DFT results

According to r²SCAN+U, Co$_{3}$O$_{2}$(BO$_{3}$) [#10] has a computed direct gap E$_{g}$^dir of 1.62 eV.
According to HSEsol, LiCd$_{2}$AlS$_{4}$ [#164] has a computed direct gap E$_{g}$^dir of 2.45 eV, a ρ of 4.11 g/cm3 and a decomposition energy (negative if stable) of 108 meV per atom.
Experimentally, MgF2 (P42/mnm) has an optical gap of 11.8 eV (single crystal, approximate one-photon absorption edge). Experimentally, MgF2 (sellaite, rutile type, P42/mnm) has a density of 3.177 g/cm³ (291 K, X-ray diffraction). At the HSE level, MgF2 [C2/m] shows a computed direct gap E$_{g}$^dir of 9.01 eV and a ρ of 2.70 g/cm3.
At the HSE level, KCa2In [Fm-3m] shows a computed direct gap E$_{g}$^dir of 0.65 eV.
At the r²SCAN level, W$_{4}$O$_{11}$Cl$_{2}$ [#156] shows a computed direct gap E$_{g}$^dir of 2.82 eV.
According to HSE, BeSiF6 [Imm2] has a computed direct gap E$_{g}$^dir of 9.56 eV, a ρ of 2.73 g/cm3 and a decomposition energy (negative if stable) of 122 meV per atom.
According to HSE, K$_{2}$IBr$_{3}$ [#166] has a computed direct gap E$_{g}$^dir of 2.90 eV.
At the HSE level, CsAgCdTe$_{2}$ [#119] shows a computed direct gap E$_{g}$^dir of 1.86 eV.
At the HSE level, CsMgTaO4 [P-1] shows a computed direct gap E$_{g}$^dir of 5.82 eV.
According to r²SCAN, LiCrGe$_{2}$O$_{6}$ [#15] has a computed direct gap E$_{g}$^dir of 2.97 eV.
According to vdW-DF-cx, HgPdSe2 [C2/m] has a computed direct gap E$_{g}$^dir of 0.84 eV.
According to HSE, Ba3BeS4 [I-43m] has a computed direct gap E$_{g}$^dir of 3.21 eV, a ρ of 4.41 g/cm3 and a decomposition energy (negative if stable) of 248 meV per atom.